DFT results

Task: estimate the DFT (PBEsol) result for a Cd-on-Cr substitution in MgCr2O4 in #141 (1 in every 8 substituted).
Answer: a-axis length 5.968 angstrom, cell parameter along the c axis 8.257 angstrom, average distance from the dopant site to its 6 nearest neighbors 2.242 angstrom and relative change in volume per atom 3.166 %

Q: What does DFT (PBEsol) give for K3Ag3Os3I2Cl16 in #1 (dopant pair: middle)?
A: The total magnetization of the cell is 6 μB, the highest spin magnetic moment among all atomic sites is 1.129 μB and the energy change ΔE on forming the pair from isolated defects is -0.046 eV.

Task: estimate the r²SCAN+D3(BJ)-ATM result for a neutral vacancy on the W sublattice (site 1 of 8) in W11Mo5 in #6 (in the tungsten-rich limit, using a cell of 32 atoms) (remark: doubtful).
Answer: formation enthalpy 3.7 eV

Task: estimate the DFT (PBEsol) result for an Y-on-Ba substitution in BaPtGa2 in #166 (1 in every 8 substituted).
Answer: density of states within about 0.4 eV of the Fermi energy 0.661 states/eV per atom

Q: What does HSE06 hybrid DFT give for a (101)-oriented Y2Ti2O5S2 surface in #139 (film thickness 11.1 Å)?
A: The average nearest-neighbor distance ⟨d_NN⟩ is 2.107 angstrom, the film thickness measured between the outermost atomic centers is 10.09 angstrom and the shortest interatomic distance is 1.780 angstrom.

Q: What does vdW-DF-cx give for RhPt2Zn4 in #139?
A: The density of states within about 0.4 eV of the Fermi energy is 0.276 states/eV per atom.

Q: What does SevenNet-0 (machine-learned potential) give for a (110)-oriented Rh5Zn4Si surface in #123 (film thickness 6.2 Å)?
A: The specific surface energy is 1.7 J/m².

Task: estimate the r2SCAN meta-GGA result for a Ni-on-Co substitution in FeCoSi in #189 (1 in every 9 substituted).
Answer: a-axis length 5.915 angstrom, cell parameter along the c axis 3.379 angstrom, average distance from the dopant site to its 4 nearest neighbors 2.272 angstrom and relative change in volume per atom -0.012 %

Task: estimate the DFT (PBEsol) result for V2MoB4 in Immm.
Answer: formation energy from the elements -0.7 eV atom⁻¹

Task: estimate the DFT (PBEsol) result for Li2SrAsH in Cmcm.
Answer: v_t (polycrystal) 2.947 km s⁻¹ and Θ_D (elastic) 378.4 K

Task: estimate the HISS result for a (100)-oriented BaAu2GaAl surface in #129 (film thickness 9.2 Å).
Answer: density of states within about 0.2 eV of the Fermi energy 0.550 states/eV per atom

Task: estimate the GAM result for CaTl2Br4 in C2/m.
Answer: computed lowest direct bandgap 3.399 eV